First-principles data

Re₇Ir (Pmma)
functional: r2SCAN meta-GGA
E_f: -0.11 eV atom⁻¹

GaSiPN₄ (R3), (101̄0) surface
functional: r2SCAN meta-GGA
remark: may be polar
specific surface energy: 2.48 J/m²

MoTeSe (P6₃mc), (112̄0) surface
functional: r2SCAN+rVV10
specific surface energy: 1.09 J/m²

La₃ThO₅N (P3̄m1)
functional: HSE06, of the electrons alone, at long wavelengths
birefringence Δn: 0.010
refractive index (RI): 2.163

ZnGa3GeP5 (C2221)
functional: r2SCAN meta-GGA
average volume per atom: 20.1 Å^3/atom

Ti₄VN₃ (C2/m)
functional: r2SCAN meta-GGA
largest atomic magnetic moment: 1.83 μ_B
magnetic polarization J: 0.00 T
absolute value of the spin polarization at E_F: 0.00 %
lowest energy among non-FM spin configurations, referenced to FM: -117.2 meV per magnetic atom

Ca₇MgPd (F4̄3m)
functional: r2SCAN meta-GGA
shear modulus μ: 10 GPa
Young modulus: 27 GPa

KAgGaAlO₄ (P2₁)
functional: r2SCAN+rVV10
mass per unit volume: 4.64 g/cm^3
energy relative to the most stable decomposition products: 79 meV atom⁻¹
energy of cohesion: 4.86 eV atom⁻¹